With transition-state theory on r2SCAN+rVV10, we obtain for a single Ir adatom at a B step (with a triangular microfacet) of Ir(111) (remark: this method missed its lab check on barriers; the prefactor is assumed, and may be tenfold off) a per-path rate constant for interlayer exchange down the step at 25 °C of 1100 s⁻¹, a per-path rate constant for interlayer exchange down the step at 100 °C of 82000 s⁻¹, a per-path rate constant for interlayer exchange down the step at 250 °C of 1.1e+07 s⁻¹ and a per-path rate constant for interlayer exchange down the step at 400 °C of 1.7e+08 s⁻¹. Calculations on a single Au adatom at a close-packed step of Cu(100) with transition-state theory on r2SCAN+rVV10 (remark: this method missed its lab check on barriers; the prefactor is assumed, and may be tenfold off) yield a per-path rate constant for interlayer exchange down the step at 25 °C of 1.7 s⁻¹, a per-path rate constant for interlayer exchange down the step at 100 °C of 460 s⁻¹, a per-path rate constant for interlayer exchange down the step at 250 °C of 270000 s⁻¹ and a per-path rate constant for interlayer exchange down the step at 400 °C of 9.2e+06 s⁻¹.